Calculated properties

transition-state theory on PBE0-D3(BJ) on r2SCAN+rVV10 geometries run on fluorinated silicate glass (SiOF) containing 7 at.% F (Si36F8O68 cell), one Cl2 molecule (remark: not checked against measurements; the glass is a bond-switching model; may hold only below about 10^4 Pa; uncertain by an order of magnitude or more; a real film may be far more permeable) finished: log₁₀[P/(mol m⁻¹ s⁻¹ Pa⁻¹)] for the dilute gas at 25 °C, 5-cell median = -34.5
transition-state theory on r2SCAN+rVV10 run on amorphous SiOC (9 at.% C, no H, modeled as Si42C10O64), one Ar atom (remark: not checked against measurements; the glass is a bond-switching model; may hold only below about 10^5 Pa; uncertain by an order of magnitude or more; a real film may be far more permeable; in some cells the top is approximate, as no saddle converged) finished: log₁₀[P/(mol m⁻¹ s⁻¹ Pa⁻¹)] for the dilute gas at 25 °C, 5-cell median = -29.7
transition-state theory on r2SCAN+rVV10 run on amorphous Si46N32C26H28 (SiCN:H, [H] = 21 at.%), one N2 molecule, one simulation cell's bottleneck, Si8C4N4 ring, centered 1.53 Å from the closest atom of the pristine glass, closest contact N···H = 1.92 Å (remark: not checked against measurements; the glass is a bond-switching model; for the intact gas, which may also react with the glass; uncertain by an order of magnitude or more; a real film may be far more permeable) finished: log10 of that cell's dilute-gas permeability in mol/(m s Pa) at 25 °C = -44.1, log10 of that cell's dilute-gas permeability in mol/(m s Pa) at 200 °C = -33.5, log10 of that cell's dilute-gas permeability in mol/(m s Pa) at 400 °C = -28.1
transition-state theory on r2SCAN+rVV10 run on non-crystalline SiO2, one triplet O2 molecule, in the ring of 7 Si and 7 O atoms forming one cell's bottleneck, centred 2.1 Å from the nearest atom of the undisturbed network, closest approach 2.59 Å (O to O) (remark: not checked against measurements; a learned potential made the glass; the search can miss sites where the gas takes an electron or reacts; uncertain by an order of magnitude or more) finished: log10 of that cell's dilute-gas permeability in mol/(m s Pa) at 25 °C = -23.6, log10 of that cell's dilute-gas permeability in mol/(m s Pa) at 200 °C = -20.5, log10 of that cell's dilute-gas permeability in mol/(m s Pa) at 400 °C = -18.9, log10 of that cell's dilute-gas permeability in mol/(m s Pa) at 900 °C = -17.1